Computed values

Formula & Space group & System & Theory & Result \\
\hline
monoclinic Al₂Ge₂O₇ & C2/m, No. 12 & - & DFT (LDA) & reciprocal of the direction-averaged inverse hole effective mass 1.808 m_e \\
MgCdZnMoO6 & R3 & - & DFT-PBEsol & lowest Γ-point phonon frequency excluding acoustic modes (imaginary reported as negative) 67.22 cm⁻¹; relative permittivity εr (electronic contribution, averaged over directions) 5.864; static refractive index n(0) averaged over directions 2.422; ne − no -0.043 \\
tetragonal TaNbWMo & I4/mmm, No. 139 & -1.5% biaxial strain in the (001) plane, other dimensions held & DFT-HSE06 & lowest Γ-point phonon frequency excluding acoustic modes (imaginary reported as negative) 121.6 cm⁻¹ \\
tetragonal MnCu & P4/mmm, No. 123 & - & DFT-r2SCAN & unit-cell edge length a 2.630 Å; unit-cell edge length c 3.740 Å; ρ 7.604 g cm⁻³; nearest-neighbor distance averaged over all atoms 2.630 Å \\